Simulation summary

Cs2Hg2TeS2 in Amm2, #38 / r2SCAN+rVV10 / shear modulus 5 GPa / Young's modulus 14 GPa
KP3I4 in P2_1/c, #14 / r2SCAN+rVV10 / shear modulus 4 GPa / Young's modulus 11 GPa
YFe2SiC in Cmcm, #63 / DFT-PBEsol / shear modulus 99 GPa / Young's modulus 254 GPa
MnPd4B in Cmmm, #65 / DFT-r2SCAN / shear modulus 46 GPa / Young's modulus 126 GPa